Calculated properties

monoclinic SnY6P2Se3 (space group C2/m) by DFT-r2SCAN → reflectivity (450 nm) 27 %, reflectivity (550 nm) 28 %, reflectivity (633 nm) 30 %, reflectivity (650 nm) 31 %
monoclinic Zn2AgLa2 (space group C2/m) by DFT-r2SCAN → reflectivity (450 nm) 55 %, reflectivity (550 nm) 63 %, reflectivity (633 nm) 64 %, reflectivity (650 nm) 65 %
orthorhombic SnPdLaGe (space group Cmcm) by DFT-r2SCAN → reflectivity (450 nm) 47 %, reflectivity (550 nm) 49 %, reflectivity (633 nm) 47 %, reflectivity (650 nm) 48 %
orthorhombic TiHf2MgN4 (space group Imma) by DFT-r2SCAN → reflectivity (450 nm) 17 %, reflectivity (550 nm) 16 %, reflectivity (633 nm) 45 %, reflectivity (650 nm) 49 %
tetragonal Al6NbTi (space group P4/mmm) by DFT-r2SCAN → reflectivity (450 nm) 57 %, reflectivity (550 nm) 53 %, reflectivity (633 nm) 50 %, reflectivity (650 nm) 50 %
Ba2Pd5Ga4 (space group Fmmm) by DFT-r2SCAN → reflectivity (450 nm) 40 %, reflectivity (550 nm) 58 %, reflectivity (633 nm) 63 %, reflectivity (650 nm) 63 %
tetragonal CuNi5 (space group P4/mmm) by DFT-r2SCAN → reflectivity (450 nm) 66 %, reflectivity (550 nm) 67 %, reflectivity (633 nm) 69 %, reflectivity (650 nm) 70 %
monoclinic In2Mg3La (space group C2/m) by DFT-r2SCAN → reflectivity (450 nm) 64 %, reflectivity (550 nm) 65 %, reflectivity (633 nm) 65 %, reflectivity (650 nm) 65 %
orthorhombic AuPt2Ca2 (space group Immm) by DFT-r2SCAN → reflectivity (450 nm) 38 %, reflectivity (550 nm) 45 %, reflectivity (633 nm) 49 %, reflectivity (650 nm) 49 %
PdPtAuZn (space group F-43m) by DFT-r2SCAN → reflectivity (450 nm) 55 %, reflectivity (550 nm) 58 %, reflectivity (633 nm) 58 %, reflectivity (650 nm) 59 %
monoclinic iridium ditelluride (space group C2/m) by DFT-r2SCAN → reflectivity (450 nm) 52 %, reflectivity (550 nm) 50 %, reflectivity (633 nm) 46 %, reflectivity (650 nm) 46 %
monoclinic ZnPdY (space group C2/m) by DFT-r2SCAN → reflectivity (450 nm) 45 %, reflectivity (550 nm) 57 %, reflectivity (633 nm) 68 %, reflectivity (650 nm) 69 %
orthorhombic RhBaAs2 (space group Fmm2) by DFT-r2SCAN → reflectivity (450 nm) 38 %, reflectivity (550 nm) 41 %, reflectivity (633 nm) 40 %, reflectivity (650 nm) 40 %
orthorhombic GaPd3Ca4 (space group Pmm2) by DFT-r2SCAN → reflectivity (450 nm) 49 %, reflectivity (550 nm) 59 %, reflectivity (633 nm) 60 %, reflectivity (650 nm) 60 %
hexagonal Zn3PtIr2Zr3 (space group P-62m) by DFT-r2SCAN → reflectivity (450 nm) 51 %, reflectivity (550 nm) 54 %, reflectivity (633 nm) 46 %, reflectivity (650 nm) 47 %
orthorhombic Pd3NiSb2 (space group Ibam) by DFT-r2SCAN → reflectivity (450 nm) 43 %, reflectivity (550 nm) 51 %, reflectivity (633 nm) 59 %, reflectivity (650 nm) 60 %
hexagonal Pt2Ni12Si7 (space group P-6) by DFT-r2SCAN → reflectivity (450 nm) 48 %, reflectivity (550 nm) 52 %, reflectivity (633 nm) 53 %, reflectivity (650 nm) 53 %
rhombohedral GaV3Nb2 (space group R-3m) by DFT-r2SCAN → reflectivity (450 nm) 55 %, reflectivity (550 nm) 60 %, reflectivity (633 nm) 63 %, reflectivity (650 nm) 62 %
monoclinic Zn12CoMg (space group C2/m) by DFT-r2SCAN → reflectivity (450 nm) 72 %, reflectivity (550 nm) 68 %, reflectivity (633 nm) 67 %, reflectivity (650 nm) 66 %
tetragonal Rh8Ru (space group I4/mmm) by DFT-r2SCAN → reflectivity (450 nm) 78 %, reflectivity (550 nm) 82 %, reflectivity (633 nm) 83 %, reflectivity (650 nm) 83 %
LaY2Sc2 (space group P4/mbm) by DFT-r2SCAN → reflectivity (450 nm) 60 %, reflectivity (550 nm) 61 %, reflectivity (633 nm) 59 %, reflectivity (650 nm) 59 %
Ni2Cu2Zn3 (space group Cmmm) by DFT-r2SCAN → reflectivity (450 nm) 52 %, reflectivity (550 nm) 58 %, reflectivity (633 nm) 65 %, reflectivity (650 nm) 65 %
Mn4Al13Si4 (space group F-43m) by DFT-r2SCAN → reflectivity (450 nm) 56 %, reflectivity (550 nm) 54 %, reflectivity (633 nm) 53 %, reflectivity (650 nm) 54 %
tetragonal Ga4Pd8Sr (space group I4/mmm) by DFT-r2SCAN → reflectivity (450 nm) 54 %, reflectivity (550 nm) 55 %, reflectivity (633 nm) 57 %, reflectivity (650 nm) 58 %
Ba2Pd4Sn3Sb (space group P-4m2) by DFT-r2SCAN → reflectivity (450 nm) 37 %, reflectivity (550 nm) 55 %, reflectivity (633 nm) 65 %, reflectivity (650 nm) 65 %
tetragonal Zn5YCa4 (space group P4/mmm) by DFT-r2SCAN → reflectivity (450 nm) 54 %, reflectivity (550 nm) 48 %, reflectivity (633 nm) 49 %, reflectivity (650 nm) 52 %
BaAuAs2 (space group Cmcm) by r2SCAN+rVV10 → reflectivity (450 nm) 36 %, reflectivity (550 nm) 36 %, reflectivity (633 nm) 40 %, reflectivity (650 nm) 42 %
Sc5Ir2 (space group C2/c) by DFT-r2SCAN → reflectivity (450 nm) 39 %, reflectivity (550 nm) 47 %, reflectivity (633 nm) 50 %, reflectivity (650 nm) 50 %
orthorhombic RuFe2Si (space group Pmmm) by DFT-r2SCAN → reflectivity (450 nm) 55 %, reflectivity (550 nm) 58 %, reflectivity (633 nm) 60 %, reflectivity (650 nm) 60 %
trigonal Ag2Pt3Pd (space group P-3m1) by DFT-r2SCAN → reflectivity (450 nm) 59 %, reflectivity (550 nm) 65 %, reflectivity (633 nm) 70 %, reflectivity (650 nm) 71 %
orthorhombic Zn3Hf2 (space group Cmcm) by DFT-r2SCAN → reflectivity (450 nm) 41 %, reflectivity (550 nm) 42 %, reflectivity (633 nm) 48 %, reflectivity (650 nm) 50 %
orthorhombic SnIn3Ba (space group Cmcm) by DFT-r2SCAN → reflectivity (450 nm) 64 %, reflectivity (550 nm) 63 %, reflectivity (633 nm) 59 %, reflectivity (650 nm) 59 %